Computed values

## hydroxylated α-Al2O3(0001) surface with 15.3 bridging OH groups per nm², F atom (in HF, which has no bond to the surface; bonded to H; accepting 2 H bonds from O, donating an H bond to O) of reacted F2 (split into F (on O) and HF (with H from the slab, with no bond to the surface)), areal coverage of 0.73 per square nanometer
r²SCAN on r²SCAN+rVV10 geometries results
remark: other products may be lower
Bader charge of F (ground state): -0.82 e
Bader charge of F (with the core hole, counting its charge): 0.01 e
adsorbate's gain of Bader electrons with the core hole (which overstates the charge transfer): 0.18

## hydroxylated (-111) surface of monoclinic HfO2 with 2.3 terminal and 2.3 bridging OH groups per nm², F atom (bonded to Mo; F-Mo 1.83 Å; one of 2 alike) of intact adsorbed MoF6, areal coverage of 0.76 per square nanometer
r²SCAN on r²SCAN+rVV10 geometries results
remark: partly dissociated, with a bond stretched by over 18%
Bader charge of F (ground state): -0.52 e
Bader charge of F (with the core hole, counting its charge): 0.06 e
adsorbate's gain of Bader electrons with the core hole (which overstates the charge transfer): 0.41
range of the initial-state F 1s shifts over the like atoms (highest less lowest): 0.14 eV